Relaxed structures from a DFT study of interstitial C near the interface of Al2O3 on 4H-SiC(0001)

They can include metastable forms and reference structures, such as a clean host or a free molecule. Learned potentials proposed many of the starting structures, and made any amorphous part.

A periodic cell (Al50C76H4O81Si75), relaxed in r2SCAN:
286
Lattice="11.0974 0 0 -0.4268 11.0892 0 0.2194 0.2714 24.2736" pbc="T T T"
C 8.164 0.765 0.125
C 6.513 6.62 0.145
C 10.321 3.055 0.22
C 7.315 3.716 0.203
C 0.418 8.191 0.202
C 5.568 9.58 0.188
C 0.043 0.062 0.297
C 5.17 1.452 0.301
C 3.425 7.438 0.279
C 8.647 8.883 0.277
C 2.581 10.421 0.31
C 2.197 2.291 0.361
C 1.292 5.206 0.36
C 9.477 5.959 0.411
Si 4.733 6.009 0.472
Si 6.475 0.217 0.81
Si 8.603 2.493 0.79
Si 5.605 3.208 0.791
Si 6.855 8.351 0.803
Si 0.448 1.814 0.888
Si 7.753 5.424 0.88
Si 1.672 6.992 0.869
Si 3.923 9.143 0.932
Si 0.858 9.873 0.895
Si 8.984 10.654 0.86
Si 3.483 1.037 0.979
Si 2.645 4.025 0.953
Si 10.711 4.717 1.05
Si 9.896 7.683 0.994
C 5.109 5.812 2.222
C 6.465 0.268 2.734
C 8.609 2.506 2.727
C 5.624 3.211 2.719
C 3.461 1.089 2.826
C 0.488 1.805 2.782
C 2.633 4.067 2.818
C 7.868 5.451 2.779
C 1.607 7.015 2.772
C 9.829 7.724 2.849
C 6.861 8.407 2.751
C 3.865 9.234 2.812
C 0.895 9.938 2.789
C 9.011 10.661 2.762
C 10.749 4.732 2.882
C 4.421 6.538 3.144
Si 6.214 4.898 3.331
Si 1.75 0.569 3.424
Si 9.869 1.295 3.401
Si 6.905 1.993 3.362
Si 3.922 2.826 3.431
Si 9.058 4.21 3.44
Si 8.143 7.201 3.431
Si 2.154 8.707 3.432
Si 10.284 9.445 3.43
Si 7.314 10.146 3.395
Si 4.322 10.943 3.426
Si 0.929 3.512 3.453
Si 2.816 5.828 3.478
Si -0.02 6.495 3.469
Si 5.18 8.096 3.577
C 6.035 5.018 5.237
C 1.756 0.573 5.315
C 9.87 1.313 5.303
C 6.882 2.044 5.275
C 3.898 2.812 5.317
C 0.914 3.523 5.335
C 9.014 4.252 5.326
C 0.031 6.491 5.349
C 8.142 7.232 5.325
C 2.183 8.707 5.331
C 10.292 9.453 5.32
C 7.314 10.184 5.299
C 4.315 10.944 5.317
C 2.986 5.764 5.353
C 5.187 8.06 5.425
Si 6.456 0.325 5.928
Si 3.463 1.082 5.937
Si 0.478 1.8 5.945
Si 8.58 2.534 5.935
Si 5.615 3.297 5.911
Si 7.73 5.5 5.93
Si 4.745 6.269 5.875
Si 0.902 9.939 5.949
Si 9.013 10.683 5.937
Si 2.61 4.029 5.961
Si 10.719 4.755 5.956
Si 1.733 6.995 5.982
Si 9.851 7.729 5.951
Si 6.892 8.485 5.991
Si 3.88 9.238 5.992
C 6.445 0.321 7.814
C 3.46 1.074 7.822
C 0.48 1.801 7.83
C 8.571 2.539 7.825
C 5.612 3.297 7.804
C 2.614 4.025 7.841
C 10.718 4.757 7.838
C 7.733 5.508 7.814
C 4.748 6.246 7.799
C 9.862 7.733 7.828
C 0.904 9.933 7.835
C 9.007 10.683 7.823
C 1.75 6.98 7.857
C 6.885 8.467 7.861
C 3.875 9.216 7.869
Si 5.175 1.569 8.433
Si 10.283 3.024 8.449
Si 4.329 4.526 8.444
Si 8.14 0.812 8.454
Si 2.19 2.302 8.464
Si 7.311 3.8 8.462
Si 1.328 5.248 8.477
Si 9.438 6.009 8.458
Si 6.455 6.73 8.467
Si 3.466 7.473 8.467
Si 0.469 8.207 8.477
Si 8.584 8.959 8.476
Si 5.596 9.692 8.489
Si 2.6 10.447 8.484
Si 10.721 11.16 8.454
C 8.119 0.805 10.35
C 5.174 1.577 10.307
C 10.27 3.01 10.33
C 4.327 4.513 10.344
C 9.454 6.023 10.33
C 8.576 8.962 10.348
C 10.725 11.144 10.339
C 2.195 2.305 10.372
C 7.319 3.818 10.379
C 1.327 5.229 10.379
C 6.462 6.725 10.357
C 3.457 7.465 10.369
C 0.48 8.19 10.37
C 5.586 9.684 10.393
C 2.603 10.452 10.384
Si 0.473 1.788 10.922
Si 8.553 2.527 10.908
Si 5.618 3.292 10.934
Si 8.996 10.68 10.93
Si 6.405 0.325 10.995
Si 3.485 1.091 10.973
Si 2.624 4.027 10.958
Si 10.688 4.749 10.957
Si 7.782 5.561 11.046
Si 4.762 6.241 10.965
Si 1.751 6.944 10.98
Si 9.857 7.742 10.983
Si 6.872 8.444 11.018
Si 3.876 9.19 10.975
Si 0.902 9.91 10.977
H 0.504 1.743 12.396
O 10.581 4.682 12.54
H 4.727 6.208 12.457
O 6.187 0.395 12.631
O 8.433 2.468 12.57
O 5.604 3.215 12.607
O 2.774 4.037 12.64
O 1.827 6.892 12.644
O 9.746 7.907 12.638
O 6.904 8.301 12.617
O 3.762 9.279 12.627
O 0.881 9.71 12.623
O 9.069 10.755 12.564
O 3.629 1.176 12.65
O 7.999 5.714 12.679
Al 4.25 10.853 13.49
Al 4.012 2.919 13.57
Al 8.11 7.439 13.569
Al 6.898 2.358 13.749
Al 9.345 4.119 13.661
Al 1.999 8.498 13.692
Al 10.161 9.449 13.708
Al 9.567 1.062 13.771
Al 2.549 5.438 13.938
O 10.322 2.639 14.145
O 10.481 11.136 14.429
O 7.963 1.037 14.615
O 5.13 1.949 14.64
O 7.727 3.773 14.597
O 8.687 8.927 14.627
O 2.709 10.153 14.609
O 3.932 4.406 14.739
O 2.874 7.096 14.737
O 0.461 8.757 14.783
O 2.036 1.702 14.884
Al 1.099 11.077 14.874
O 1.261 4.567 14.965
O 9.753 5.25 15.044
Al 0.704 2.82 15.062
O 5.154 10.46 15.135
O 7.612 6.831 15.244
Al 7.934 5.143 15.723
Al 6.685 11.18 15.779
Al 0.124 5.504 15.977
Al 3.822 9.614 16.063
Al 8.139 8.389 16.225
Al 4.735 1.382 16.251
Al 4.438 4.403 16.424
Al 2.835 7.165 16.495
O 10.954 2.389 16.636
O 0.969 6.893 16.637
Al 0.369 8.621 16.606
O 0.588 10.68 16.617
O 6.227 4.392 16.766
O 4.532 8.001 16.82
O 6.395 1.38 16.892
O 2.311 8.884 16.854
O 7.358 10.013 16.903
O 3.466 11.121 17.02
O 4.05 2.781 17.137
O 9.698 8.465 17.147
O 8.881 5.055 17.306
O 3.248 5.537 17.272
Al 0.231 0.941 17.56
O 0.334 4.702 17.631
Al 6.844 2.946 17.683
Al 10.028 3.565 17.748
O 7.294 7.442 17.717
Al 1.92 10.444 17.855
O 8.521 2.616 18.083
Al 5.628 7.766 18.196
Al 8.647 6.468 18.346
O 1.844 1.102 18.376
Al 1.867 5.163 18.407
O 9.656 11.221 18.544
Al 3.283 2.11 18.579
O 0.572 9.069 18.616
Al 7.111 10.304 18.683
O 5.541 9.462 18.892
Al 9.892 9.068 18.97
O 10.619 2.614 19.235
O 2.374 3.55 19.2
O 4.615 1.155 19.434
Al 9.143 1.456 19.398
O 6.154 3.437 19.352
O 9.831 7.229 19.4
O 2.688 9.986 19.351
O 5.364 6.436 19.494
O 7.36 0.802 19.554
O 8.186 9.302 19.608
O 8.148 5.486 19.745
O 1.674 6.432 19.667
Al 4.301 10.446 19.671
Al 1.77 8.408 19.825
Al 6.486 5.093 19.92
Al 1.007 2.817 20.102
Al 5.923 2.004 20.428
O 3.37 8.101 20.599
Al 9.447 6.271 20.899
O 1.488 1.327 21.02
Al 4.419 6.855 21.027
O 10.197 9.686 20.963
O 9.597 1.147 21.203
O 0.679 4.163 21.179
Al 1.497 5.804 21.41
Al 8.506 9.186 21.404
O 4.498 10.303 21.437
Al 11.133 0.251 21.492
O 3.407 5.428 21.547
O 1.358 9.074 21.51
O 4.369 2.462 21.558
O 11.02 6.835 21.724
O 8.294 7.397 21.654
O 7.184 2.323 21.789
O 6.468 5.137 21.75
O 5.708 7.851 21.843
O 9.253 4.678 22.006
Al 3.014 9.299 22.041
O 7.246 10.347 21.965
Al 2.938 1.362 22.124
Al 8.239 0.929 22.385
Al 7.657 3.944 22.506
Al 3.866 3.96 22.51
Al 6.914 6.776 22.504
Al -0.021 8.519 22.523
Al 5.738 9.571 22.492
Al 10.846 4.185 22.729
O 0.387 0.337 23.144
O 2.532 2.749 23.145
O 3.482 8.014 23.13
O 9.332 9.125 23.127
O 2.748 10.907 23.053
O 1.231 5.248 23.204
H 5.352 1.698 23.482
H 9.78 6.295 23.599
C 4.48 4.557 24.264

A periodic cell (Al50C76H4O81Si75), relaxed in r2SCAN:
286
Lattice="11.0974 0 0 -0.4268 11.0892 0 0.2194 0.2714 24.2736" pbc="T T T"
C 8.165 0.798 0.113
C 5.581 9.629 0.14
C 10.311 3.083 0.221
C 7.302 3.744 0.212
C 4.272 4.437 0.165
C 6.484 6.651 0.198
C 3.42 7.509 0.216
C 0.436 8.203 0.197
C 8.688 8.916 0.219
C 2.559 10.492 0.196
C 0.04 0.102 0.276
C 5.163 1.518 0.307
C 2.198 2.347 0.367
C 1.282 5.236 0.375
C 9.45 5.976 0.425
Si 4.735 6.191 0.73
Si 6.911 8.399 0.729
Si 6.473 0.262 0.789
Si 8.593 2.519 0.79
Si 5.596 3.271 0.841
Si 3.875 9.236 0.782
Si 8.988 10.684 0.845
Si 0.444 1.847 0.881
Si 7.72 5.446 0.898
Si 1.705 7.015 0.852
Si 0.855 9.905 0.853
Si 3.471 1.076 0.953
Si 2.631 4.064 1.004
Si 9.913 7.697 0.975
Si 10.696 4.739 1.053
C 6.948 8.439 2.639
C 3.788 9.281 2.611
C 6.452 0.287 2.717
C 8.586 2.515 2.725
C 4.745 6.274 2.673
C 0.878 9.942 2.748
C 9.003 10.668 2.747
C 3.446 1.079 2.803
C 0.477 1.815 2.777
C 5.591 3.28 2.752
C 7.728 5.464 2.792
C 1.754 6.97 2.767
C 9.891 7.704 2.828
C 2.62 4.053 2.855
C 10.711 4.739 2.885
Si 5.159 8.099 3.104
Si 1.735 0.563 3.404
Si 9.856 1.297 3.39
Si 6.877 2.019 3.362
Si 3.899 2.799 3.428
Si 8.991 4.223 3.435
Si 6.007 5.018 3.391
Si 3.078 5.798 3.428
Si 8.177 7.19 3.389
Si 2.15 8.708 3.37
Si 10.279 9.443 3.405
Si 7.298 10.141 3.369
Si 4.31 10.915 3.369
Si 0.911 3.519 3.462
Si 0.07 6.473 3.456
C 4.844 8.341 4.833
C 1.731 0.551 5.301
C 9.858 1.277 5.295
C 6.874 1.97 5.276
C 3.891 2.776 5.318
C 0.914 3.496 5.341
C 9.015 4.2 5.324
C 6.042 4.933 5.307
C 3.083 5.749 5.343
C 0.103 6.431 5.334
C 8.308 7.129 5.284
C 2.035 8.7 5.28
C 10.258 9.427 5.299
C 7.303 10.095 5.282
C 4.268 10.928 5.272
C 5.565 7.563 5.66
Si 6.431 0.234 5.904
Si 3.433 1.058 5.924
Si 0.465 1.772 5.939
Si 8.57 2.484 5.932
Si 5.614 3.208 5.93
Si 7.758 5.443 5.932
Si 9.946 7.673 5.931
Si 3.679 9.247 5.869
Si 0.832 9.928 5.934
Si 8.994 10.645 5.922
Si 2.617 4.002 5.955
Si 10.724 4.716 5.951
Si 1.775 6.955 5.952
Si 7.136 8.352 5.985
Si 4.759 6.033 6.131
C 6.439 0.249 7.793
C 3.457 1.015 7.811
C 0.473 1.752 7.826
C 8.567 2.484 7.824
C 5.609 3.222 7.826
C 2.615 3.967 7.845
C 10.72 4.708 7.836
C 7.742 5.452 7.82
C 1.765 6.923 7.839
C 9.886 7.68 7.816
C 3.881 9.121 7.771
C 0.896 9.886 7.822
C 9.005 10.632 7.813
C 6.919 8.391 7.861
C 4.742 6.118 7.967
Si 8.133 0.753 8.445
Si 5.175 1.494 8.433
Si 10.278 2.974 8.449
Si 5.599 9.613 8.436
Si 2.606 10.379 8.449
Si 10.717 11.113 8.449
Si 2.182 2.242 8.462
Si 7.311 3.74 8.472
Si 4.317 4.412 8.527
Si 1.332 5.194 8.475
Si 9.448 5.96 8.459
Si 6.474 6.658 8.508
Si 3.464 7.404 8.479
Si 0.484 8.152 8.467
Si 8.61 8.908 8.48
C 8.113 0.748 10.342
C 5.176 1.51 10.307
C 10.267 2.959 10.333
C 9.46 5.975 10.332
C 8.586 8.911 10.349
C 10.724 11.091 10.332
C 2.192 2.244 10.373
C 7.317 3.764 10.391
C 4.321 4.427 10.405
C 1.333 5.175 10.379
C 6.474 6.662 10.388
C 3.457 7.41 10.375
C 0.488 8.135 10.362
C 5.581 9.607 10.355
C 2.612 10.387 10.357
Si 0.469 1.733 10.92
Si 8.548 2.47 10.913
Si 8.996 10.632 10.93
Si 6.399 0.248 10.982
Si 3.488 1.03 10.968
Si 5.622 3.218 10.96
Si 2.612 3.961 10.986
Si 10.695 4.701 10.955
Si 4.761 6.178 10.979
Si 1.753 6.89 10.986
Si 9.866 7.695 10.988
Si 6.877 8.39 11.016
Si 3.876 9.13 10.971
Si 0.907 9.857 10.961
Si 7.797 5.504 11.063
H 0.494 1.69 12.395
O 10.603 4.661 12.54
H 4.717 6.167 12.472
O 6.173 0.281 12.609
O 3.629 1.12 12.645
O 8.424 2.416 12.573
O 5.607 3.155 12.629
O 9.757 7.878 12.641
O 6.916 8.264 12.616
O 3.743 9.225 12.625
O 0.889 9.672 12.607
O 9.071 10.728 12.562
O 2.744 3.981 12.665
O 8.037 5.661 12.697
O 1.832 6.847 12.65
Al 4.251 10.799 13.487
Al 3.98 2.87 13.596
Al 8.129 7.429 13.581
Al 9.348 4.151 13.665
Al 2.009 8.482 13.688
Al 10.176 9.443 13.707
Al 9.563 1.065 13.753
Al 6.909 2.376 13.783
Al 2.552 5.429 13.94
O 10.315 2.646 14.137
O 10.501 11.145 14.403
O 7.958 1.033 14.615
O 7.741 3.778 14.612
O 8.704 8.919 14.628
O 2.717 10.155 14.607
O 5.132 1.932 14.656
O 3.933 4.397 14.738
O 2.88 7.097 14.739
O 0.47 8.751 14.786
O 2.054 1.731 14.853
Al 1.115 11.099 14.865
Al 0.702 2.837 15.044
O 1.26 4.581 14.97
O 9.758 5.266 15.056
O 5.163 10.436 15.136
O 7.61 6.834 15.248
Al 7.928 5.152 15.744
Al 6.679 11.181 15.781
Al 0.133 5.524 15.984
Al 3.832 9.622 16.076
Al 8.142 8.399 16.23
Al 4.737 1.399 16.273
Al 4.441 4.42 16.422
Al 2.848 7.181 16.497
O 10.962 2.418 16.623
Al 0.376 8.633 16.613
O 0.598 10.708 16.603
O 0.986 6.907 16.651
O 6.233 4.402 16.757
O 4.536 8.01 16.828
O 6.398 1.388 16.901
O 2.321 8.903 16.864
O 7.369 10.026 16.902
O 3.479 11.132 17.03
O 4.054 2.802 17.147
O 9.701 8.47 17.154
O 8.881 5.087 17.323
O 3.256 5.553 17.272
Al 0.232 0.97 17.547
O 0.335 4.729 17.637
Al 6.844 2.961 17.691
Al 10.029 3.594 17.74
O 7.287 7.461 17.722
Al 1.92 10.476 17.854
O 8.525 2.639 18.064
Al 5.623 7.792 18.217
O 1.843 1.14 18.356
Al 1.867 5.205 18.407
Al 8.646 6.503 18.363
O 9.655 11.249 18.524
Al 3.27 2.155 18.59
O 0.58 9.087 18.596
Al 7.115 10.331 18.681
O 5.533 9.506 18.877
Al 9.9 9.104 18.976
O 10.616 2.647 19.221
O 2.367 3.595 19.204
Al 9.142 1.484 19.383
O 6.163 3.476 19.353
O 9.827 7.261 19.426
O 2.66 10.066 19.378
O 7.364 0.833 19.545
O 4.594 1.214 19.472
O 5.355 6.473 19.52
O 8.182 9.314 19.601
O 1.684 6.465 19.682
Al 4.296 10.492 19.66
O 8.132 5.529 19.766
Al 1.78 8.43 19.806
Al 6.471 5.132 19.941
Al 0.992 2.875 20.098
Al 5.914 2.066 20.45
O 3.412 8.173 20.53
Al 9.429 6.297 20.922
O 10.216 9.744 20.903
O 1.498 1.403 21.012
Al 4.412 6.924 21.067
O 9.607 1.196 21.182
O 0.663 4.206 21.182
Al 1.498 5.831 21.428
Al 8.539 9.206 21.391
O 4.527 10.353 21.424
Al 11.143 0.297 21.471
O 1.366 9.046 21.499
O 4.41 2.589 21.589
O 3.41 5.495 21.594
O 11.01 6.84 21.741
O 8.29 7.42 21.709
O 7.193 2.353 21.791
O 6.443 5.159 21.778
O 5.735 7.901 21.841
O 9.239 4.701 22.017
Al 3.025 9.358 21.987
O 7.294 10.379 21.951
Al 2.959 1.487 22.091
Al 8.264 0.965 22.372
Al 7.648 3.969 22.52
Al 6.888 6.799 22.549
Al 0.012 8.507 22.531
Al 5.776 9.622 22.452
Al 3.928 4.089 22.609
Al 10.835 4.217 22.735
O 3.491 8.022 23.05
O 2.695 10.994 22.954
O 0.354 0.427 23.125
O 9.409 9.177 23.086
O 2.586 2.848 23.163
O 1.225 5.266 23.22
H 5.362 1.786 23.486
H 9.716 6.288 23.611

A periodic cell (Al50C76H4O81Si75), relaxed in r2SCAN:
286
Lattice="11.0974 0 0 -0.4268 11.0892 0 0.2194 0.2714 24.2736" pbc="T T T"
C 8.163 0.79 0.114
C 4.258 4.392 0.116
C 5.569 9.63 0.103
C 10.307 3.07 0.224
C 7.295 3.735 0.213
C 6.473 6.639 0.165
C 3.407 7.492 0.188
C 0.426 8.182 0.22
C 8.701 8.909 0.169
C 2.554 10.473 0.199
C 0.042 0.088 0.277
C 5.158 1.505 0.305
C 2.192 2.321 0.363
C 1.277 5.217 0.376
C 9.44 5.965 0.43
Si 4.708 6.139 0.641
Si 6.924 8.407 0.646
Si 6.469 0.254 0.78
Si 8.587 2.513 0.793
Si 5.59 3.257 0.84
Si 3.874 9.223 0.765
Si 8.988 10.673 0.834
Si 0.44 1.831 0.885
Si 7.705 5.442 0.898
Si 1.697 6.995 0.857
Si 0.854 9.886 0.864
Si 3.472 1.056 0.956
Si 2.626 4.036 0.99
Si 9.89 7.684 0.991
Si 10.687 4.727 1.056
C 4.671 6.166 2.535
C 6.969 8.485 2.518
C 3.826 9.242 2.629
C 6.454 0.288 2.712
C 8.584 2.514 2.73
C 9.017 10.661 2.745
C 3.457 1.046 2.809
C 0.479 1.796 2.781
C 5.587 3.28 2.754
C 2.606 4.011 2.844
C 7.704 5.471 2.792
C 1.735 6.957 2.771
C 9.844 7.694 2.848
Si 5.168 7.971 2.836
C 0.897 9.915 2.763
C 10.701 4.732 2.888
Si 7.306 10.148 3.339
Si 1.744 0.545 3.411
Si 9.857 1.293 3.392
Si 6.871 2.025 3.362
Si 3.907 2.777 3.429
Si 8.973 4.232 3.435
Si 5.987 5.052 3.403
Si 3.042 5.752 3.391
Si 8.075 7.207 3.422
Si 2.182 8.682 3.381
Si 10.284 9.422 3.413
Si 4.33 10.889 3.378
Si 0.899 3.502 3.462
Si 0.037 6.474 3.46
C 5.61 7.532 4.431
C 1.758 0.534 5.306
C 9.865 1.274 5.298
C 6.881 1.987 5.28
C 3.902 2.745 5.321
C 0.914 3.491 5.341
C 9.005 4.222 5.326
C 6.02 4.939 5.324
C 3.084 5.727 5.315
C 0.077 6.45 5.342
C 8.196 7.186 5.335
C 2.203 8.667 5.295
C 10.306 9.416 5.309
C 7.302 10.096 5.277
C 4.324 10.863 5.287
C 5.183 7.895 5.676
Si 6.46 0.259 5.913
Si 3.467 1.018 5.929
Si 0.478 1.761 5.941
Si 8.577 2.496 5.934
Si 5.615 3.218 5.941
Si 2.628 3.986 5.944
Si 7.731 5.46 5.944
Si 1.786 6.941 5.949
Si 0.913 9.898 5.936
Si 9.013 10.633 5.923
Si 10.721 4.722 5.953
Si 9.896 7.686 5.951
Si 3.859 9.19 6.011
Si 4.772 6.104 6.076
Si 6.978 8.397 6.054
C 6.449 0.266 7.81
C 3.468 1.02 7.821
C 0.483 1.757 7.827
C 8.574 2.497 7.827
C 5.612 3.236 7.835
C 2.622 3.979 7.837
C 10.723 4.718 7.838
C 7.739 5.467 7.833
C 1.773 6.932 7.842
C 9.881 7.691 7.833
C 0.916 9.886 7.828
C 9.011 10.638 7.816
C 4.743 6.165 7.931
C 6.907 8.423 7.913
C 3.878 9.168 7.892
Si 5.181 1.51 8.447
Si 10.727 11.115 8.447
Si 8.144 0.767 8.453
Si 2.194 2.254 8.458
Si 10.286 2.983 8.45
Si 7.315 3.753 8.477
Si 4.324 4.443 8.506
Si 1.337 5.204 8.473
Si 9.447 5.969 8.466
Si 6.471 6.678 8.521
Si 3.465 7.427 8.509
Si 0.488 8.159 8.474
Si 8.61 8.92 8.499
Si 5.602 9.647 8.51
Si 2.605 10.402 8.498
C 5.178 1.526 10.321
C 10.273 2.97 10.334
C 9.462 5.985 10.339
C 10.729 11.101 10.333
C 8.12 0.762 10.352
C 2.198 2.262 10.371
C 7.322 3.776 10.394
C 4.326 4.453 10.39
C 1.336 5.189 10.378
C 6.474 6.677 10.402
C 3.46 7.424 10.402
C 0.493 8.147 10.37
C 8.59 8.924 10.368
C 5.589 9.635 10.411
C 2.606 10.412 10.397
Si 0.476 1.745 10.919
Si 8.555 2.484 10.916
Si 9.002 10.646 10.938
Si 6.408 0.277 11.012
Si 3.487 1.051 10.986
Si 5.624 3.24 10.959
Si 2.619 3.98 10.98
Si 10.699 4.712 10.959
Si 4.764 6.191 10.996
Si 1.754 6.901 10.998
Si 9.87 7.704 10.997
Si 6.883 8.404 11.04
Si 3.876 9.15 11
Si 0.905 9.869 10.979
Si 7.799 5.514 11.068
H 0.506 1.698 12.394
O 10.606 4.667 12.542
H 4.723 6.163 12.488
O 6.18 0.336 12.641
O 8.426 2.43 12.576
O 5.607 3.181 12.628
O 6.92 8.265 12.638
O 0.876 9.675 12.624
O 9.075 10.739 12.57
O 3.628 1.149 12.661
O 2.753 4.001 12.659
O 8.042 5.662 12.703
O 1.825 6.854 12.662
O 9.762 7.879 12.651
O 3.746 9.247 12.653
Al 4.245 10.831 13.506
Al 3.991 2.896 13.595
Al 8.138 7.427 13.591
Al 9.343 4.153 13.662
Al 2.001 8.49 13.705
Al 10.179 9.445 13.716
Al 9.567 1.069 13.763
Al 6.906 2.37 13.777
Al 2.547 5.441 13.941
O 10.318 2.651 14.133
O 10.499 11.148 14.414
O 7.964 1.039 14.623
O 7.737 3.777 14.615
O 8.707 8.92 14.635
O 2.707 10.171 14.623
O 5.13 1.947 14.659
O 3.931 4.412 14.739
O 2.876 7.107 14.745
O 0.465 8.746 14.799
O 2.046 1.739 14.871
Al 1.11 11.112 14.881
Al 0.698 2.846 15.048
O 1.259 4.589 14.97
O 9.755 5.267 15.055
O 5.152 10.459 15.15
O 7.609 6.834 15.252
Al 7.926 5.152 15.746
Al 6.68 11.189 15.786
Al 0.128 5.527 15.985
Al 3.824 9.629 16.085
Al 8.134 8.398 16.232
Al 4.736 1.397 16.273
Al 4.439 4.424 16.424
Al 2.845 7.184 16.502
O 10.946 2.423 16.619
Al 0.368 8.629 16.623
O 0.588 10.711 16.612
O 0.984 6.905 16.661
O 6.23 4.408 16.761
O 4.533 8.013 16.823
O 6.396 1.391 16.905
O 2.318 8.906 16.875
O 7.363 10.025 16.9
O 3.472 11.136 17.046
O 4.051 2.805 17.142
O 9.691 8.456 17.161
O 8.883 5.095 17.324
O 3.254 5.556 17.276
Al 0.218 0.978 17.548
O 0.332 4.725 17.636
Al 6.838 2.965 17.691
Al 10.021 3.598 17.74
O 7.28 7.46 17.719
Al 1.905 10.479 17.863
O 8.516 2.647 18.073
Al 5.619 7.792 18.211
O 1.83 1.148 18.357
Al 1.862 5.203 18.404
Al 8.655 6.52 18.36
O 9.631 11.249 18.509
Al 3.265 2.156 18.58
O 0.571 9.086 18.587
Al 7.105 10.331 18.677
O 5.52 9.508 18.866
Al 9.891 9.125 18.978
O 10.616 2.636 19.212
O 2.365 3.595 19.201
Al 9.134 1.484 19.385
O 6.157 3.474 19.352
O 9.829 7.272 19.438
O 2.637 10.073 19.395
O 7.356 0.831 19.549
O 4.593 1.216 19.453
O 5.349 6.468 19.51
O 8.161 9.302 19.591
Al 4.281 10.499 19.638
O 1.667 6.456 19.682
O 8.132 5.54 19.76
Al 1.756 8.421 19.803
Al 6.472 5.132 19.928
Al 0.991 2.861 20.089
Al 5.909 2.058 20.443
O 3.392 8.162 20.515
O 10.202 9.778 20.844
Al 9.425 6.296 20.921
O 1.492 1.388 21.004
Al 4.396 6.912 21.048
O 9.603 1.207 21.189
O 0.659 4.187 21.182
Al 1.493 5.81 21.424
Al 8.553 9.209 21.373
O 4.516 10.35 21.401
Al 11.136 0.295 21.473
O 1.343 9.037 21.499
O 4.393 2.56 21.577
O 3.401 5.478 21.579
O 8.29 7.427 21.71
O 7.18 2.347 21.792
O 6.443 5.154 21.763
O 11.01 6.82 21.751
O 5.715 7.894 21.827
O 7.301 10.371 21.947
O 9.233 4.695 22.016
Al 3.012 9.352 21.963
Al 2.945 1.458 22.087
Al 8.256 0.964 22.37
Al 5.769 9.622 22.419
Al 7.639 3.965 22.519
Al 6.882 6.794 22.522
Al 3.907 4.053 22.581
Al 0.035 8.463 22.564
Al 10.829 4.201 22.733
O 3.45 8.014 23.03
O 2.697 10.97 22.955
O 0.379 0.428 23.127
O 9.455 9.185 23.052
O 2.57 2.814 23.159
O 1.225 5.246 23.22
H 5.352 1.778 23.485
H 9.706 6.279 23.616
